Simulation summary

According to PET-OMat-S (machine-learned potential), RhCo₇ intermetallic (C2/m) (+2% strain applied along the [001] axis) has an energy relative to the unstrained cell of 3.097 meV/atom and a uniaxial stress, positive in tension of 4.438 GPa.
At the PET-OMat-S (machine-learned potential) level, Cu₃Al₅ intermetallic (Pmm2) (-2.25% strain applied along the [001] axis) shows an energy relative to the unstrained cell of 2.342 meV/atom and a uniaxial stress, positive in tension of -2.568 GPa.
At the PET-OMat-S (machine-learned potential) level, Co₂B (cobalt boride) (I4/mcm) (+3% (001) biaxial strain, out-of-plane dimension fixed) shows an energy relative to the unstrained cell of 27.36 meV/atom and a mean in-plane stress, positive in tension of 15.70 GPa.
At the MACE-MPA-0 (machine-learned potential) level, GaAlO3 (R32) (-2% biaxial strain in the (0001) plane) shows an energy relative to the unstrained cell of 11.93 meV/atom and a mean in-plane stress, positive in tension of -10.47 GPa.
According to PET-MAD-S 1.6 (machine-learned potential), BaHfGe₂Cl (Cc) (-1.2% strain applied along the [100] axis) has an energy relative to the unstrained cell of 0.759 meV/atom and a uniaxial stress, positive in tension of -0.755 GPa.
At the r2SCAN level, stannite Cu₂CdSnS₄ (ε_biax = -1.2% in the (001) plane) shows an energy relative to the unstrained cell of 1.568 meV/atom and a mean in-plane stress, positive in tension of -0.937 GPa.
At the rSCAN level, In₂GaAs₃ (indium gallium arsenide) (I4̄m2) (ε_biax = +2.4% in the (001) plane) shows an energy relative to the unstrained cell of 8.087 meV/atom and a mean in-plane stress, positive in tension of 1.973 GPa.
At the MACE-MPA-0 (machine-learned potential) level, monoclinic Li₂MnO₃ (+1.5% strain applied along the [100] axis) (remark: not the ground state) shows an energy relative to the unstrained cell of 1.411 meV/atom and a uniaxial stress, positive in tension of 3.432 GPa.
According to PBE+D3(BJ), W₃MoS₈ (tungsten molybdenum sulfide) (P6̄m2) (-4.5% (0001) biaxial strain, out-of-plane dimension fixed) has an energy relative to the unstrained cell of 74.30 meV/atom and a mean in-plane stress, positive in tension of -16.47 GPa.
At the PET-OMAD-S (machine-learned potential) level, Pb₂ZrSnO₆ (lead zirconium tin oxide) (Amm2) (-2.25% (100) biaxial strain, out-of-plane dimension fixed) shows an energy relative to the unstrained cell of 16.07 meV/atom and a mean in-plane stress, positive in tension of -8.709 GPa.
At the PET-MAD-S 1.6 (machine-learned potential) level, Sn₂Si₃ (tin silicide) (C2/m) (under +1.2% shear between [001] and [010]) shows an energy relative to the unstrained cell of 0.436 meV/atom and a shear stress of 0.497 GPa.
At the PET-OMat-S (machine-learned potential) level, rutile (TiO₂) (+1% (001) biaxial strain, out-of-plane dimension fixed) shows an energy relative to the unstrained cell of 2.804 meV/atom and a mean in-plane stress, positive in tension of 4.088 GPa.
According to PBE+D3(BJ), CaSe₂ (calcium selenide) (I4/mmm) (ε = +3% along [001], all other strain components zero) has an energy relative to the unstrained cell of 2.575 meV/atom and a uniaxial stress, positive in tension of 1.062 GPa.
At the vdW-DF-C09 level, Ca₃AsSb (Pm3̄m) (+2.4% strain applied along the [110] axis) shows an energy relative to the unstrained cell of 2.984 meV/atom and a uniaxial stress, positive in tension of 1.252 GPa.
At the rev-vdW-DF2 level, tetradymite-type Sb₂SeTe₂ (ε_biax = +1.6% in the (0001) plane) shows an energy relative to the unstrained cell of 3.545 meV/atom and a mean in-plane stress, positive in tension of 1.089 GPa.
According to PET-MAD-S 1.6 (machine-learned potential), TiTaNb₂Co₄ intermetallic (Amm2) (-0.8% strain applied along the [001] axis) has an energy relative to the unstrained cell of 0.515 meV/atom and a uniaxial stress, positive in tension of -1.529 GPa.
According to PBEsol, CsRbTeI₆ (F4̄3m) (+3% strain applied along the [001] axis) has an energy relative to the unstrained cell of 1.333 meV/atom and a uniaxial stress, positive in tension of 0.351 GPa.
At the MACE-MPA-0 (machine-learned potential) level, Co₂AgCu₂ intermetallic (R3̄m) (under +2.25% shear between [0001] and [11̄00]) shows an energy relative to the unstrained cell of 0.724 meV/atom and a shear stress of 0.774 GPa.
According to PET-OMat-S (machine-learned potential), InGa3AlP5 (R3m) (+0.75% biaxial strain in the (0001) plane) has an energy relative to the unstrained cell of 1.227 meV/atom and a mean in-plane stress, positive in tension of 1.180 GPa.
According to r2SCAN, ZrCo6Ge3Si3 (P-6m2) (+0.8% biaxial strain in the (0001) plane) has an energy relative to the unstrained cell of 1.675 meV/atom and a mean in-plane stress, positive in tension of 2.816 GPa.
According to PBEsol, InGaN₂ (indium gallium nitride) (P3m1) (+2% (0001) biaxial strain, out-of-plane dimension fixed) has an energy relative to the unstrained cell of 10.32 meV/atom and a mean in-plane stress, positive in tension of 6.532 GPa.
At the PET-OMat-S (machine-learned potential) level, a two-dimensional (2D) nanosheet of HfSnSeS₃ (uniaxial strain ε_yy = -1.6%, y in-plane and ⊥ shortest lattice vector) shows an energy relative to the unstrained cell of 1.757 meV/atom and a uniaxial stress, positive in tension of -0.894 N/m.
According to PBE, Cu₃AgBr₄ (copper silver bromide) (P4̄3m) (ε_biax = -1% in the (001) plane) has an energy relative to the unstrained cell of 0.453 meV/atom and a mean in-plane stress, positive in tension of -0.263 GPa.
At the rVV10 level, PbZrO₃ (lead zirconium oxide) (P4mm) (ε_biax = +2.4% in the (100) plane) shows an energy relative to the unstrained cell of 10.92 meV/atom and a mean in-plane stress, positive in tension of 4.628 GPa.